Computed values

Formula & Space group & Case & Theory & Remark & Result \\
\hline
C$_4$H$_9$NO$_4$Se & Pc & - & r2SCAN+D3(BJ)-ATM & - & mean atomic volume 9.7 Å3/atom \\
Li2RuO3 & C2/m & - & SOGGA11 & doubtful: it includes the strain energy of another functional's geometry & ΔE relative to the Immm configuration -37.72 meV per atom \\
Sn2Ge2SeTe3 & I4/mmm & - & r2SCAN & - & cell parameter a 6.088 angstrom; unit-cell parameter c 12.23 angstrom; density 6.185 g/cm³; mean NN distance 3.009 angstrom \\
TiSnTaS6 & P3m1 & +0.5% uniaxial strain along [11-20] & HSE06+D3(BJ) & - & density of states N(E) averaged over approximately E$_F$ ± 0.2 eV 0.228 states/eV per atom; E(ε) − E(0) 0.205 meV per atom; uniaxial stress σ (positive in tension) 0.729 GPa \\